Formula	Space group	Method	Result
BaSn$_{12}$Zn$_{4}$	Im$\bar{3}$	r²SCAN	mean Bader basin volume (Ba) 28.4 Å³; mean Bader basin volume (Zn) 18.2 Å³; mean Bader basin volume (Sn) 29.1 Å³
MnPdZn$_{2}$	I4/mmm	r²SCAN	mean Bader basin volume (Mn) 11.9 Å³; mean Bader basin volume (Pd) 18.4 Å³; mean Bader basin volume (Zn) 13.2 Å³
RbCdIn2Cl5	I4/mcm	r2SCAN+rVV10	mean Bader basin volume (Rb) 26.4 Å³; mean Bader basin volume (Cd) 18.7 Å³; mean Bader basin volume (In) 27.4 Å³; mean Bader basin volume (Cl) 30.4 Å³
Cd$_{5}$Rh$_{2}$	Pbam	r²SCAN	mean Bader basin volume (Rh) 19.1 Å³; mean Bader basin volume (Cd) 18.8 Å³
HfSe$_{4}$V	C2/m	r2SCAN+rVV10	mean Bader basin volume (Hf) 12.8 Å³; mean Bader basin volume (V) 10.2 Å³; mean Bader basin volume (Se) 28.6 Å³
Au$_{2}$BaBiSn	P2$_{1}$/m	r2SCAN+rVV10	mean Bader basin volume (Ba) 27.4 Å³; mean Bader basin volume (Au) 27.8 Å³; mean Bader basin volume (Sn) 23.2 Å³; mean Bader basin volume (Bi) 29.5 Å³
MoNb$_{6}$Ru	Pm$\bar{3}$	r²SCAN	mean Bader basin volume (Nb) 16.0 Å³; mean Bader basin volume (Mo) 20.6 Å³; mean Bader basin volume (Ru) 21.9 Å³
H$_{3}$LaS$_{3}$	P6$_{3}$/m	r²SCAN	mean Bader basin volume (La) 20.6 Å³; mean Bader basin volume (H) 8.0 Å³; mean Bader basin volume (S) 26.3 Å³
Rb2BiCuBr6	Fm-3m	r2SCAN+rVV10	mean Bader basin volume (Rb) 31.1 Å³; mean Bader basin volume (Bi) 21.8 Å³; mean Bader basin volume (Cu) 12.3 Å³; mean Bader basin volume (Br) 37.6 Å³
Y8S11	Cmcm	r²SCAN	mean Bader basin volume (Y) 14.8 Å³; mean Bader basin volume (S) 28.8 Å³
Fe$_{4}$MnTi$_{5}$	P4/mmm	r²SCAN	mean Bader basin volume (Ti) 9.5 Å³; mean Bader basin volume (Mn) 16.0 Å³; mean Bader basin volume (Fe) 16.1 Å³
Eu$_{11}$Sb$_{12}$Zn$_{6}$	C2/m	r2SCAN+rVV10	mean Bader basin volume (Eu) 21.8 Å³; mean Bader basin volume (Zn) 18.2 Å³; mean Bader basin volume (Sb) 39.8 Å³
C$_{18}$H$_{10}$N$_{4}$	C2/c	r2SCAN+rVV10	mean Bader basin volume (C) 10.2 Å³; mean Bader basin volume (H) 6.1 Å³; mean Bader basin volume (N) 22.1 Å³
C$_{2}$H$_{7}$CeO$_{8}$S	P$\bar{1}$	r2SCAN+rVV10	mean Bader basin volume (Ce) 16.9 Å³; mean Bader basin volume (H) 3.3 Å³; mean Bader basin volume (C) 7.6 Å³; mean Bader basin volume (O) 15.3 Å³; mean Bader basin volume (S) 3.5 Å³
Br$_{2}$Cl$_{4}$Na$_{2}$Pu	C2/m	r2SCAN+U	mean Bader basin volume (Na) 10.5 Å³; mean Bader basin volume (Pu) 18.4 Å³; mean Bader basin volume (Br) 43.3 Å³; mean Bader basin volume (Cl) 35.6 Å³
PdPtTi$_{6}$	Pm$\bar{3}$	r²SCAN	mean Bader basin volume (Ti) 12.5 Å³; mean Bader basin volume (Pd) 25.4 Å³; mean Bader basin volume (Pt) 27.9 Å³
Ca$_{3}$Mg$_{4}$	I4/mmm	r²SCAN	mean Bader basin volume (Ca) 20.4 Å³; mean Bader basin volume (Mg) 37.6 Å³
Co$_{4}$FeTi$_{5}$	P4/mmm	r²SCAN	mean Bader basin volume (Ti) 9.9 Å³; mean Bader basin volume (Fe) 16.6 Å³; mean Bader basin volume (Co) 16.8 Å³
Rh$_{5}$TiY$_{4}$	P4/mmm	r²SCAN	mean Bader basin volume (Y) 14.4 Å³; mean Bader basin volume (Ti) 10.2 Å³; mean Bader basin volume (Rh) 24.2 Å³
Ag$_{3}$F$_{6}$GeI$_{2}$	C2/m	r²SCAN	mean Bader basin volume (Ag) 20.3 Å³; mean Bader basin volume (Ge) 5.5 Å³; mean Bader basin volume (I) 34.7 Å³; mean Bader basin volume (F) 14.7 Å³
AgCaGeNi	P4/nmm	r²SCAN	mean Bader basin volume (Ca) 14.2 Å³; mean Bader basin volume (Ni) 14.2 Å³; mean Bader basin volume (Ag) 26.6 Å³; mean Bader basin volume (Ge) 24.0 Å³
GdO$_{8}$RbSe$_{2}$	C2/m	r²SCAN	mean Bader basin volume (Rb) 28.0 Å³; mean Bader basin volume (Gd) 15.0 Å³; mean Bader basin volume (Se) 8.6 Å³; mean Bader basin volume (O) 18.7 Å³
NpO2(IO3)2	P21/c	r2SCAN+rVV10	mean Bader basin volume (Np) 14.0 Å³; mean Bader basin volume (I) 16.8 Å³; mean Bader basin volume (O) 15.3 Å³
Sc11Fe4Ga9	Cmmm	r²SCAN	mean Bader basin volume (Sc) 11.8 Å³; mean Bader basin volume (Fe) 18.8 Å³; mean Bader basin volume (Ga) 24.3 Å³